Calculated properties

| formula | space group | system | method | result |
|---|---|---|---|---|
| Ga6P4AsSb | Pm | Te on the As site (Te_{As}), 1 in 4 | PET-OMat-S (machine-learned potential) | substitution energy 0.39 eV |
| mercury dibromide | P-3m1 | atomically thin sheet, 1 layer | DFT (LDA) | ionization potential 7.13 eV |